Computed values

Crystal & Space group & System & Functional & E$_{vac}$ − E$_F$ [eV] \\
\hline
(110) Fe$_4$CoPd$_2$Ni surface & P4mm, #99 & t$_{film}$ = 7.5 Å & r2SCAN meta-GGA & 4.6 \\
Cu$_3$Si (tricopper silicide) & Pm-3m, #221 & (111) surface, t$_{film}$ = 10.4 Å & r2SCAN meta-GGA & 4.9 \\